First-principles data

| crystal | symmetry | case | method | remark | result |
|---|---|---|---|---|---|
| TiSn3S3Se5 | P3m1 | Ga substituting for Sn (site 1 of 3), 1 in 9 | PBE+D3(BJ) | - | substitution energy 0.47 eV |
| VNbO4 | Imm2 | neutral O interstitial, 24-atom cell | DFT (PBEsol) | - | density of states within about 0.4 eV of the Fermi level 0.331 states/eV per atom; spin polarisation near the Fermi level 75.41 %; net spin moment of the cell 5.934 μB; largest spin moment on one atom 0.997 μB |
| NiAs-type PdTe | - | Au_Pd defect, substitution level 1/16 | DFT-LDA | - | density of states within about 0.4 eV of the Fermi level 0.517 states/eV per atom |
| Co1 Fe1 | - | (010)-cut slab, ~12 Å thick ({110} of the parent cubic lattice), outermost Fe replaced by W | DFT-LDA | - | density of states within about 0.2 eV of the Fermi level 1.321 states/eV per atom; spin polarisation near the Fermi level -39.86 %; largest spin moment on one atom 2.485 μB |
| ThGe2 | Cmmm | - | DFT (PBEsol) | - | formation energy -0.67 eV per atom |
| Sb6 Se2 Te7 | C2/m | two-dimensional crystal, 2-layer stack | rev-vdW-DF2 | - | electron affinity 4.70 eV |
| Al2 In1 N3 | P3m1 | Cd_Al defect (site 2 of 4), substitution level 1/12 | PET-OMat-S+D3(BJ) (machine-learned potential) | - | substitution energy 4.84 eV |
| AuAlAsBr | Cc | (010) surface, 22.8 Å film | r2SCAN+D4 | doubtful: it includes the strain energy of another functional's geometry | surface energy 0.42 J/m² |